First-principles data

crystal  symmetry  method  remark  top zone-centre optical mode [1/cm]
Ag5Pb  R32  SevenNet-0 (machine-learned potential)  without LO-TO splitting  135